Calculated properties

Q: What does rev-vdW-DF2 with spin-orbit coupling give for a 3R-like WSi₂N₄ homobilayer with the stacking sequence AbBcBbA BcCaCcB (P = 1 GPa along the layer normal, ABC notation starting at the bottom, uppercase for anion sites) (remark: not checked against measurements)?
A: The site-averaged interlayer electrostatic potential difference φ_upper − φ_lower is 168.9 mV.